Calculated properties

CsCl-type FeSi / DFT-r2SCAN / average QTAIM charge of Fe -0.55 e / average QTAIM charge of Si 0.55 e
CaMoN2 [P63/mmc] / DFT-r2SCAN / me* 0.54 m0
tetragonal Ir₉Ta₂Sc [P4/mmm] / DFT-r2SCAN (remark: metallic, and in good metals electrons carry most of the heat) / Pugh ratio (K/G) 1.65 / longitudinal wave velocity 5.36 km/s / sound velocity vT (shear mode) 3.11 km/s / mean sound velocity vm 3.45 km/s / characteristic Debye temperature Θ 417 K / minimum phonon thermal conductivity 1.1 W/m-K
orthorhombic Sn₅In₂Mg [Imm2] / DFT-r2SCAN / bulk resistivity times mean free path along the axis where the product is largest 10.3 ×10⁻¹⁶ Ω m²
hexagonal Nb₄GeC₃ [P6₃/mmc] / DFT-r2SCAN / occupied C 2p band center relative to the Fermi level -4.66 eV
tetragonal Mg₂YSr [P4/mmm] / DFT-r2SCAN / bulk resistivity times mean free path along the axis where the product is largest 24.9 ×10⁻¹⁶ Ω m² / transport spin polarization Pt -12 %
rhombohedral Co₁₇YLa [R3m] / DFT-r2SCAN / ωp 3.22 eV / rms band velocity at the Fermi level 2.35 ×10⁵ m/s / ρ0 × λ 18.5 ×10⁻¹⁶ Ω m² / minimum unscreened plasma frequency 3.12 eV / maximum plasma frequency 3.41 eV / ρλ along the most favorable axis 17.4 ×10⁻¹⁶ Ω m²
orthorhombic Al₃Co₂Y [Imma] / DFT-r2SCAN / yttrium 4d occupation number per atom 2.1 / occupied Y 4d band center relative to the Fermi level -2.36 eV / cobalt 3d occupation number per atom 7.9 / occupied Co 3d band center relative to the Fermi level -2.13 eV / aluminum 3p occupation number per atom 2.4 / occupied Al 3p band center relative to the Fermi level -3.48 eV
orthorhombic SnIn₃Y₂ [Pmm2] / DFT-r2SCAN / 4d-projected local density of states at the Fermi level per eV per yttrium atom 0.50 / 5s-projected local density of states at the Fermi level per eV per indium atom 0.054 / 5p-projected local density of states at the Fermi level per eV per indium atom 0.17 / 5s-projected local density of states at the Fermi level per eV per tin atom 0.068 / 5p-projected local density of states at the Fermi level per eV per tin atom 0.23
rhombohedral PtPd₄ [R3̄m] / DFT-r2SCAN / ε1 at 633 nm -19 / imaginary part of the dielectric constant at a wavelength of 633 nm 19
tetragonal Pd₃MnY₂Si₄ [P4̄m2] / DFT-r2SCAN / density of states at the Fermi level 0.40 per eV per atom
trigonal OsFr₂F₆ [P3̄m1] / DFT-r2SCAN / mean atomic volume 20.0 Å^3/atom
BaMg3Ni [Pm-3m] / DFT-r2SCAN / L* (CIELAB colour) 76 / CIELAB a* -1 / CIELAB b* (+ yellow, − blue) -3 / CIELAB chroma C* 3
Tl3ThF7 [Cm] / DFT-r2SCAN / Th-site Vzz 5.60 ×10²¹ V/m² / quadrupole asymmetry parameter for thorium 0.48 / Th quadrupolar coupling constant CQ (absolute value) 421 MHz / frequency of the uppermost Th NQR line 121 MHz
trigonal ScMnRbF₆ [P312] / r2SCAN+U / Rb-site Vzz -2.10 ×10²¹ V/m² / quadrupole asymmetry parameter for rubidium 0.00 / Rb quadrupolar coupling constant CQ (absolute value) 6.79 MHz / frequency of the uppermost Rb NQR line 3.40 MHz / Mn-site Vzz 1.62 ×10²¹ V/m² / quadrupole asymmetry parameter for manganese 0.00
orthorhombic Cu₅Pd₂Si [Pbam] / DFT-r2SCAN / bulk resistivity times mean free path along the axis where the product is largest 15.6 ×10⁻¹⁶ Ω m²
tetragonal V₂La₃N₆ [I4/mmm] / DFT-r2SCAN / imaginary dielectric function ε2 (interband only) at 3 eV 10 / imaginary dielectric function ε2 (interband only) at 5 eV 7.2
HfCu4Be [R3m] / DFT-r2SCAN / dNN(Cu–Be) 2.31 Å / Cu–Cu nearest-neighbor distance 2.38 Å / dNN(Hf–Cu) 2.74 Å
rhombohedral In₂NiGeO₆ [R3] / r2SCAN+U / electron effective mass for density of states calculations 0.24 m0 / NC (300 K) 3e+18 per cm³ / energy difference from the first conduction band to the next with the same spin 2.00 eV / hole effective mass mh* 5.7 m0 / hole DOS effective mass 13 m0 / effective density of states in the valence band at 300 K 1.2e+21 per cm³
trigonal Cs₃TlS₂O₈ [P3̄m1] / DFT-r2SCAN / energy above the convex hull 20 meV/atom / E_coh per atom 4.20 eV/atom / density 4.72 g/cm³ / formation energy with SOC -1.843 eV/atom
trigonal TaNpSrO₆ [P3̄1c] / DFT-r2SCAN / mean atomic volume 15.4 Å^3/atom
monoclinic Rb₄GeSiS₆ [Cm] / r2SCAN+rVV10 / rubidium 4p occupation number per atom 6.0 / centre of gravity of the occupied Rb 4p states with respect to the top of the valence band -9.91 eV / germanium 4s occupation number per atom 1.2 / centre of gravity of the occupied Ge 4s states with respect to the top of the valence band -9.65 eV / germanium 4p occupation number per atom 2.2 / silicon 3p occupation number per atom 2.2
MgPd6Au2 [C2/m] / DFT-r2SCAN / E_f -0.28 eV/atom
monoclinic SnAg₅ [C2] / DFT-r2SCAN / E_f 0.01 eV/atom